Simulation summary

GGA-PBEsol predicts that SnV$_4$N$_2$Se (space group No. 187) (remark: without LO-TO splitting) has a highest zone-center phonon frequency of 615 cm-1.

r²SCAN predicts that AlSiCN (space group No. 156) ((11$\bar{2}$0)-plane biaxial strain: -1.5%) (remark: without LO-TO splitting) has a highest zone-center phonon frequency of 827 cm-1.

GGA-PBEsol predicts that Cu$_2$AuPd$_5$ (space group No. 139) (remark: without LO-TO splitting) has a highest zone-center phonon frequency of 257 cm-1.

r²SCAN gives CrAu5 (space group P2/m) (remark: not the ground state; without LO-TO splitting) a highest zone-center phonon frequency of 180 cm-1.

GGA-PBEsol gives CdCu$_2$GeSe$_2$Te$_2$ (space group No. 42) (remark: without LO-TO splitting) a highest zone-center phonon frequency of 238 cm-1.

HSE predicts that MnCr$_2$Ta (space group No. 216) (remark: without LO-TO splitting) has a highest zone-center phonon frequency of 311 cm-1.

r2SCAN+D3(BJ) predicts that ethanedioic acid (space group No. 14) (under 4 GPa) (remark: without LO-TO splitting) has a highest zone-center phonon frequency of 2752 cm-1.

PET-MAD-S 1.6 (machine-learned potential) gives SnCdPAs (space group No. 24) (remark: without LO-TO splitting) a highest zone-center phonon frequency of 316 cm-1.

PET-OMAD-S (machine-learned potential) predicts that LiPN2 (space group I-42d) (remark: without LO-TO splitting) has a highest zone-center phonon frequency of 1025 cm-1.

HSE predicts that ZnCuBa$_2$ (space group No. 160) (under 4.5 GPa) (remark: without LO-TO splitting) has a highest zone-center phonon frequency of 158 cm-1.

DFT-LDA predicts that AuAgO$_2$ (space group No. 47) (remark: without LO-TO splitting) has a highest zone-center phonon frequency of 571 cm-1.

HSE predicts that GaRu$_2$Ti$_3$ (space group No. 123) (keeping the Ti$_3$Fe$_2$Ga lattice) (remark: without LO-TO splitting) has a highest zone-center phonon frequency of 364 cm-1.

HSE predicts that IrAuO$_2$ (space group No. 194) (keeping the AuAlO$_2$ lattice) (remark: doubtful: two programs disagree under PBEsol; without LO-TO splitting) has a highest zone-center phonon frequency of 804 cm-1.

HSE06+D3(BJ) predicts that Zr3PtSe8 (space group P-3m1) (remark: without LO-TO splitting) has a highest zone-center phonon frequency of 285 cm-1.

GGA-PBEsol gives Fe3PtMn2 (space group Cmmm) (remark: doubtful; without LO-TO splitting) a highest zone-center phonon frequency of 270 cm-1.

r2SCAN+D3(BJ) predicts that ilmenite sodium niobium oxide (remark: without LO-TO splitting) has a highest zone-center phonon frequency of 799 cm-1.

HSE gives ordered CdS$_{0.25}$Se$_{0.25}$Te$_{0.5}$ (space group No. 160) ((0001)-plane biaxial strain: -0.5%) (remark: without LO-TO splitting) a highest zone-center phonon frequency of 269 cm-1.

r²SCAN predicts that Co4PtNi (space group P6/mmm) (at 3 GPa) (remark: without LO-TO splitting) has a highest zone-center phonon frequency of 299 cm-1.

MACE-MPA-0 (machine-learned potential) predicts that Ga$_3$B$_4$P$_7$ (space group No. 119) ((100)-plane biaxial strain: -2%) (remark: without LO-TO splitting) has a highest zone-center phonon frequency of 526 cm-1.

GGA-PBEsol predicts that ordered PbSe$_{0.5}$Te$_{0.5}$ (space group No. 129) ((001)-plane biaxial strain: +0.8%) (remark: without LO-TO splitting) has a highest zone-center phonon frequency of 123 cm-1.

HSE gives ordered ZnS$_{0.75}$Se$_{0.25}$ (space group No. 115) (under 16 GPa) (remark: without LO-TO splitting) a highest zone-center phonon frequency of 392 cm-1.

PET-OMat-S (machine-learned potential) gives Hf2ZrTa3Mn6 (space group Cmmm) (remark: without LO-TO splitting) a highest zone-center phonon frequency of 260 cm-1.

rVV10 gives tin ditelluride (space group No. 164) (remark: without LO-TO splitting) a highest zone-center phonon frequency of 129 cm-1.

HSE gives Cr$_4$MnCaSe$_8$ (space group No. 216) (+1% [111] uniaxial strain) (remark: without LO-TO splitting) a highest zone-center phonon frequency of 291 cm-1.